DFT results

| Crystal | Space group | System | Theory | Result |
|---|---|---|---|---|
| HfZrO4 | P4/mmm | same cell size and shape as HfTiO4 | PBEsol | mean distance to the nearest neighbour 2.122 Å; mean distance from the Zr site to its 8 nearest neighbours 2.132 Å |
| ZrPtSi | Pnma | shear strain of +3.6% between the [001] and [010] directions | PBE | mean distance to the nearest neighbour 2.561 Å; shortest distance from Zr to its first shell of neighbours 2.755 Å; longest distance from Zr to its first shell of neighbours 3.502 Å |
| HfPtS4 | P2/m | under biaxial strain of +2.4% in the (100) plane, other dimensions fixed | rev-vdW-DF2 | mean distance to the nearest neighbour 2.466 Å; shortest distance from Pt to its first shell of neighbours 2.442 Å; longest distance from Pt to its first shell of neighbours 2.453 Å |
| GeBiSbSe4 | - | two-dimensional structure | PBEsol | mean distance to the nearest neighbour 2.780 Å; height between the outermost atoms 10.36 Å; lattice constant a 3.993 Å; mean distance from the Se site to its first shell of neighbours 2.889 Å |